r²SCAN with HSE06 band edges predicts that CdZnGe2P4 in I-4 has a Fermi-level limit for hole doping measured upward from the top of the valence band of 0.15 eV and an n-type pinning energy below the conduction band minimum of 0.24 eV.
r²SCAN+rVV10 with HSE06 band edges gives Cd₃TeS₂ in Fdd2, No. 43 a Fermi-level limit for hole doping measured upward from the top of the valence band of -0.06 eV and an n-type pinning energy below the conduction band minimum of -0.64 eV.
r²SCAN with HSE06 band edges predicts that Sn₃GeO₈ in Immm, No. 71 has a Fermi-level limit for hole doping measured upward from the top of the valence band of 0.79 eV and an n-type pinning energy below the conduction band minimum of -2.13 eV.
r²SCAN with HSE06 band edges predicts that Li₂O in Pnma, No. 62 (remark: only lower bounds) has a Fermi-level limit for hole doping measured upward from the top of the valence band of 0.23 eV and an n-type pinning energy below the conduction band minimum of 3.10 eV.